Computed values

Within PBEsol, a (11-20) slab of TiTaAlN (#187) (4.5 Å slab) is found to have a specific surface energy of 2.45 J m-2.
A (11-20) slab of V3AgS6 (#148) (5.5 Å slab) was studied in vdW-DF-cx (remark: doubtful: it includes the strain energy of another functional's geometry), where its specific surface energy equals 0.62 J m-2.
Within r²SCAN, a (001) slab of UPb2TeO8 (#14) (7.9 Å slab) is found to have a specific surface energy of 0.64 J m-2.
The (001) surface of MnSi2 (I4/mmm) (11.0 Å film) was studied in BLYP+SOC (remark: doubtful: it includes the strain energy of another functional's geometry), where its specific surface energy equals 0.87 J m-2.